Within HSE06, an undercoordinated Si atom with three O neighbours near the interface in model 3 of SiO2 on Si(001) (3.6 Å into the amorphous SiO2 from interface 2, total charge +1, reaction: Si-H + H on an anion → bare Si + H2) (remark: one path at one site in one model; this method missed its lab check) is found to have an energy of the initial state relative to the neutral dangling bond alone, H2 in the gas and a hole at the valence edge of Si of -0.75 eV, an energy of the transition state relative to the neutral dangling bond alone, H2 in the gas and a hole at the valence edge of Si of 0.00 eV and an energy of the final state relative to the neutral dangling bond alone, H2 in the gas and a hole at the valence edge of Si of -0.33 eV.
Within HSE06, near-interface trivalent silicon (two Si back bonds, one O back bond), HfO2 on Si(001) (0.4 Å into the Si from interface 1, the upper (001) face of Si against HfO2, total charge +1, reaction: among the atoms of Si-H + H in a bond of the channel, a step that breaks Si-H, Si-O and Si-H and forms Si-Si, Si-H, O-H and Hf-O) (remark: one path at one site in one model; not checked against measurements) is found to have an energy of the initial state relative to the neutral dangling bond alone, H2 in the gas and a hole at the valence edge of Si of -2.47 eV and an energy of the final state relative to the neutral dangling bond alone, H2 in the gas and a hole at the valence edge of Si of -1.68 eV.